We ran HISS on an O vacancy near the a-HfO2/monolayer-WS2 interface (3.2 Å into the amorphous HfO2 from interface 1, at a site bonded to 3 Hf) (remark: one site in one model; shallow levels aren't counted; a lower structure may be missing) and found that its stable charge with the Fermi level at the VBM of monolayer WS2 is 2 e and its stable charge with the Fermi level at the CBM of monolayer WS2 is 1 e.